| Compound | Symmetry | Case | Method | Result |
|---|---|---|---|---|
| Cu2ZnSiTe3S | Cm | Bi on Si's site | the study of a defect (r2SCAN, against HSE06's band edges) | ΔH_f of the defect at E_F = E_VBM + E_g/2 in its most favorable growth limit 1.22 eV; formation energy of the defect on its preferred site (Fermi level at midgap, most favourable chemical potentials) 1.22 eV |
| monoclinic ZnBe₂Se₃ | Cc | substitutional Sb on the Se site (Sb(Se)) | the study of a defect (r2SCAN, against HSE06's band edges, with one trapped carrier's self-interaction removed) | ΔH_f of the defect at E_F = E_VBM + E_g/2 in its most favorable growth limit 1.23 eV |
| triclinic La₄Bi₂O₉ | P1 | S interstitial defect (Sᵢ) | the study of a defect (r2SCAN, against HSE06's band edges) | ΔH_f of the defect at E_F = E_VBM + E_g/2 in its most favorable growth limit 0.87 eV; ΔE_f of the interstitial (E_F at mid-gap, μ of the pure element) -0.39 eV |
| NZP-type BaTi₄(PO₄)₆ | - | substitutional Rb on the Ba site (Rb(Ba)) | the study of a defect (r2SCAN, against HSE06's band edges, with one trapped carrier's self-interaction removed) | ΔH_f of the defect at E_F = E_VBM + E_g/2 in its most favorable growth limit 0.34 eV |
| AlTaO4 | C2/m | interstitial Fe | the study of a defect (r2SCAN, against HSE06's band edges) | ΔH_f of the defect at E_F = E_VBM + E_g/2 in its most favorable growth limit 0.81 eV; ΔE_f of the interstitial (E_F at mid-gap, μ of the pure element) 0.81 eV |
| bixbyite In2O3 | Ia-3 | interstitial Zn | the study of a defect (r2SCAN, against HSE06's band edges) | ΔH_f of the defect at E_F = E_VBM + E_g/2 in its most favorable growth limit -0.39 eV; ΔE_f of the interstitial (E_F at mid-gap, μ of the pure element) -0.59 eV |
| zinc-blende InP | F-43m | Si on P's site | the study of a defect (r2SCAN, against HSE06's band edges) | ΔH_f of the defect at E_F = E_VBM + E_g/2 in its most favorable growth limit 1.07 eV |
| monoclinic SnNbO₄ | Cm | Pd interstitial defect (Pdᵢ) | the study of a defect (r2SCAN, against HSE06's band edges) | ΔH_f of the defect at E_F = E_VBM + E_g/2 in its most favorable growth limit 2.10 eV; ΔE_f of the interstitial (E_F at mid-gap, μ of the pure element) 1.57 eV |
| Cu2In2SeS3 | C2 | Te on Se's site | the study of a defect (r2SCAN, against HSE06's band edges) | ΔH_f of the defect at E_F = E_VBM + E_g/2 in its most favorable growth limit 0.27 eV; formation energy of the defect on its preferred site (Fermi level at midgap, most favourable chemical potentials) 0.27 eV |
| tetragonal Sr₄Bi₂O | I4mm | substitutional Cs on the Sr site (Cs(Sr)) | the study of a defect (r2SCAN+rVV10, against HSE06's band edges) | ΔH_f of the defect at E_F = E_VBM + E_g/2 in its most favorable growth limit 0.36 eV |
| willemite (Zn₂SiO₄) | - | substitutional Sc on the Si site (Sc(Si)) | the study of a defect (r2SCAN, against HSE06's band edges, with one trapped carrier's self-interaction removed) | ΔH_f of the defect at E_F = E_VBM + E_g/2 in its most favorable growth limit 2.56 eV |
| 6H-SiC | - | substitutional Ru on the Si site (Ru(Si)) | the study of a defect (r2SCAN, against HSE06's band edges) | ΔH_f of the defect at E_F = E_VBM + E_g/2 in its most favorable growth limit 4.20 eV; formation energy of the defect on its preferred site (Fermi level at midgap, most favourable chemical potentials) 4.18 eV |